compound & system & method & remark & result \\
\hline
amorphous InGaZnO4 of low density (5.53 g/cm³) & O atom (bonded to 1 In and 2 Ga; 2.86 Å from the defect) at an O vacancy holding one H (charge -1; as H on metal; the missing O was bonded to 1 Ga and 2 Zn; nearest metals Ga at 1.8 Å, Zn at 2.1 Å, Zn at 2.6 Å, In at 2.9 Å and Ga at 3.1 Å) & HSE06 on r2SCAN geometries & such values missed their lab check; a learned potential made the glass; the structure isn't a minimum in HSE06; it may ionize in a larger cell; metals trap two of the electrons, and in HSE06 such forms are almost never as stable as charge +1; includes a lasting rearrangement of the glass & quadrupole coupling C_Q of ¹⁷O 5.43 MHz \\
amorphous oxide with a metal composition of In:Ga:Zn = 10:1:1 & O atom (bonded to 3 In at 2.08 to 2.27 Å), defect-free, quenched sample 1 & r2SCAN & such values missed their lab check; a learned potential made the glass & quadrupole coupling C_Q of ¹⁷O -2.84 MHz; field-gradient asymmetry η 0.59 \\
indium zinc oxide (amorphous, 1 In per 3 Zn) & O atom (bonded to 1 In and 3 Zn; 3.06 Å from the defect) at interstitial H (charge +1; as a hydroxyl; nearest metals Zn at 2.4 Å, Zn at 2.4 Å, Zn at 2.5 Å, Zn at 2.9 Å and Zn at 2.9 Å) & LAK on r2SCAN geometries & such values missed their lab check; a learned potential made the glass & quadrupole coupling C_Q of ¹⁷O 0.86 MHz \\
gallium zinc oxide (amorphous, 2 Ga per 1 Zn) & O atom (bonded to 2 Ga and 2 Zn at 1.86 to 2.33 Å), defect-free, quenched sample 1 & r2SCAN & such values missed their lab check; a learned potential made the glass & quadrupole coupling C_Q of ¹⁷O -3.94 MHz; field-gradient asymmetry η 0.16 \\